HSE06 run on AlN, Ru_Al, charge -2, spin 3/2, about C3v symmetry, nucleus: N with 3 Al at 1.81 to 1.82 Å and 1 Ru at 2.21 Å, 2.21 Å from the atom with the most spin, mean of 3 alike finished: ¹⁴N A-tensor eigenvalue of smallest magnitude = 2.97 MHz, ¹⁴N HFC principal value Aii (second largest in magnitude) = 3.07 MHz, largest-magnitude principal component of the nitrogen-14 hyperfine interaction = 4.52 MHz, core-polarization correction to the ¹⁴N Fermi-contact hyperfine coupling = -0.99 MHz